With r²SCAN, we obtain for Zr on Al's site in Ti2AlC (P63/mmc) a Bader charge of Zr of 0.17 e, a magnetic moment of Zr of 0.29 μB, a relaxation volume of 4.3 Å³, a shortest Zr-Ti distance of 2.91 Å and a shortest Zr-Al distance of 3.08 Å.
Calculations on the $\mathrm{Ga_{Al}}$–$\mathrm{H_{i}}$ complex in alpha-Al$_2$O$_3$ (R-3c) (net spin 1 μB at charge 0 and 0 μB at charge -1) with HISS (remark: one charge is never the lowest (negative U); such barriers missed their lab check, and real ones can be far lower) yield a classical capture barrier from the configuration-coordinate curves (electron capture at charge 0) of 0.34 eV, a Marcus capture barrier (electron capture at charge 0) of 0.34 eV, a classical capture barrier from the configuration-coordinate curves (hole capture at charge -1) of 1.30 eV and a Marcus capture barrier (hole capture at charge -1) of 0.79 eV.
Calculations on a freestanding 0.78-nm-thick (10-10)-oriented thin film of TaSi$_2$ (P6$_2$22) (11 atomic layers, both faces Si-terminated and cut 0.66 Å above the next Si layer, 300 K, current along [1-210], by projection on atomic spheres) with r²SCAN yield a share of the ballistic conductance (layer 7 from the top, Si) of 2.2 %, a share of the ballistic conductance (layer 8 from the top, Si) of 2.8 %, a share of the ballistic conductance (layer 9 from the top, Ta) of 24.9 %, a share of the ballistic conductance (layer 10 from the top, Si) of 2.7 % and a share of the ballistic conductance (layer 11 from the top, Si) of 10.3 %.
Calculations on the reaction MoOCl4* → MoOCl3* + Cl* on Mo(321) precovered with 7.2 CO per nm² (1.11 nm² cell) with harmonic transition-state theory on r2SCAN+rVV10//rev-vdW-DF2 (remark: the same calculation in rev-vdW-DF2 missed its lab check on clean surfaces' barriers; the layer rearranges into a higher form than its reference, and a lower one may exist; any barrier to entering the layer is left out; may be too fast, as any rise to the separated fragments isn't counted) yield a log10 of the reaction probability per collision from the gas (300 °C, if the layer doesn't block it) of 0.0.
Calculations on W(NtBu)2(NMe2)2 adsorbed on Ge(100)-(2×1), with one OH and one H on each dimer, and every OH on the same side of the row (coverage 0.39 per nm², intact) with HSE06-D3//r2SCAN+rVV10 (remark: not checked against measurements) yield an adsorption energy (negative if bound) of -0.98 eV.
Calculations on the $\mathrm{Be_{Al}}$–$\mathrm{Be_{Al}}$ complex in wurtzite AlN (charge -1, Cs symmetry) with r²SCAN yield a mean distance from Be to 3 N neighbours (for the defect's Be with the shorter distance to its nearest N) of 1.725 Å, a mean distance from Be to 3 N neighbours (for the defect's Be with the longer distance to its nearest N) of 1.802 Å and a net spin moment of 1 μB.
With PBEsol, we obtain for the band of the Hf-O stretch of OH bonded to Hf (one mode per cell) at the reacting site before the step O-H* + O-Hf(OH)3* → (O)2Hf(OH)2* + H2O (earlier: HfCl4 binds at O-H and loses Cl as HCl, then H2O replaces the grafted group's Cl with OH, releasing HCl (three times)) on hydroxylated monoclinic HfO2(-111), with 2.3 terminal OH and 2.3 bridging OH per nm² (1.3 nm² cell) (remark: such values missed their lab check in r2SCAN+rVV10) a harmonic wavenumber of 698 cm-1.
With r²SCAN, we obtain for the V_Zr–S complex in ZrSi$_2$ (Cmcm) (S next to 2 Si and 5 Zr, host Si displaced off the lattice sites, including the vacancy's formation, S taken from H2S with release of H2, removed Zr referred to the pure element) (remark: not checked against measurements) a solution energy (without zero-point energy) of 4.66 eV and a solution energy (with zero-point energy) of 4.56 eV.
Calculations on the first intermediate in the aqueous cleavage of the Ta-N bond of TaO(OH)2-NHTaO(OH)2 (a cluster model of the oxidised surface of a nitride of Ta) by H3PO4 (3 further explicit waters, etchant at 1 mol/L, a path on which the metal first binds the new group; at this point: with the bond whole and a new group other than water on the metal) with ωB97M-V/SMD//B3LYP-D4 yield a Ta-N Wiberg bond order (bond to the leaving group) of 0.50, an intrinsic atomic orbital charge on the central Ta of 1.98 e and an intrinsic atomic orbital charge on the leaving N of -0.95 e.
Calculations on a Ga atom (bonded to 1 F at 1.83 Å and 3 N at 1.92 to 1.93 Å; bonded to the added F; 1.1 Å into the Al0.25Ga0.75N from the interface at the Ga face (0001) of Al0.25Ga0.75N) at a Ga dangling bond (backed by three N) with added F (charge 0; 0.2 Å into the Al0.25Ga0.75N from the interface at the Ga face (0001) of Al0.25Ga0.75N) in a stack of Al$_2$O$_3$ on (0001) Al$_{0.25}$Ga$_{0.75}$N with r2SCAN ΔSCF on HSE06 geometries (remark: atoms' shifts narrowly missed their lab check; one small model of the interface; the glass has partly ordered) yield a core-level Ga 2p binding-energy shift (relative to the same atom without the defect) of 0.68 eV.
Calculations on one impact of a neutral 25 eV Ar atom on Si(111), with one OH on each top Si atom (incident along the normal, aimed at a point 0.1 Å from the highest Si atom, on a line that passes 0.70 Å from H 2.1 Å above the top and 0.18 Å from O 1.7 Å above the top, slab at 0 K, depths below the host's highest atom, negative above it) with r2SCAN molecular dynamics (remark: one trajectory, not a mean) yield a kinetic energy of the slab (at 82.7 fs) of 10.55 eV, a kinetic energy of the slab (at 123.3 fs) of 4.26 eV, a kinetic energy of the slab (at 164 fs) of 4.98 eV, a kinetic energy of the slab (at 205.1 fs) of 4.58 eV, a kinetic energy of the slab (at 245.4 fs) of 4.55 eV and a kinetic energy of the slab (at 286.1 fs) of 5.19 eV.
Calculations on a C atom (in C3H9Si; bonded to 3 H and Si; one of 3 alike) of the adsorbed product of the step SiMe3(NMe2) → SiMe3* + NMe2* on clean Rh(111) surface (coverage 1.01 per nm²) with r2SCAN ΔSCF on r2SCAN+rVV10 geometries (remark: its lab check passed, but had no case like this; the product may have lower forms) yield a core-level C 1s binding energy (from the Fermi level, calibrated to one measured line) of 283.29 eV.
With DD-PBE0 on HSE06 geometries, we obtain for the $\mathrm{Fe_{Ga}}$–$\mathrm{Ge_{Ga}}$ complex in β-Ga$_2$O$_3$ (charge 0, spin 2, on the Ga site with 4 O at a mean 1.84 Å and the Ga site with 6 O at a mean 2.00 Å, about C1 symmetry, nucleus: Ge with 4 O at 1.73 to 1.78 Å, part of the defect, 3.32 Å from the atom with the most spin) (remark: the isotropic part lacks core polarization) an isotropic ⁷³Ge hyperfine coupling a of -0.32 MHz and an axial ⁷³Ge hyperfine coupling b (A∥ = a + 2b) of 0.06 MHz.
With transition-state theory with Eckart tunneling on PW6B95-D3(BJ)//ωB97X-D3(BJ), we obtain for the gas-phase reaction SnCl$_2$F$_2$ + HF → SnClF$_3$ + HCl (remark: the same calculation in ωB97M-V missed its lab check on rates) a log10 of the rate constant in cm³ molecule⁻¹ s⁻¹ (100 °C, high-pressure limit) of -20.9, a log10 of the rate constant in cm³ molecule⁻¹ s⁻¹ (200 °C, high-pressure limit) of -19.3, a log10 of the rate constant in cm³ molecule⁻¹ s⁻¹ (300 °C, high-pressure limit) of -18.2 and a log10 of the rate constant in cm³ molecule⁻¹ s⁻¹ (400 °C, high-pressure limit) of -17.3.
Calculations on the etch step *OH + *OH → *O + H2O(g) (H2O forming from OH and a neighbouring OH; once the site has reacted with 2 HF) on rutile-structured SnO$_2$ (110) surface without adsorbates (1.29 nm² cell) with r2SCAN+rVV10 (remark: sensitive to the slab's thickness) yield a O-H distance at the transition state (a bond that the reaction forms) of 1.26 Å, a O-H distance at the transition state (a bond that the reaction breaks) of 1.25 Å, a O-Sn distance at the transition state (a bond that the reaction breaks, shorter of two) of 2.11 Å, a O-Sn distance at the transition state (a bond that the reaction breaks, longer of two) of 3.25 Å and a lower bound on the transition state's imaginary frequency of 1336 cm-1.
With r²SCAN, we obtain for Cr on B's site in BN (F-43m) (net spin 2 μB at charge +1 and 3 μB at charge 0) a mass-weighted displacement ΔQ between the charge states (+1/0) of 1.04 amu^½ Å and a largest displacement of an atom between the charge states (+1/0) of 0.11 Å.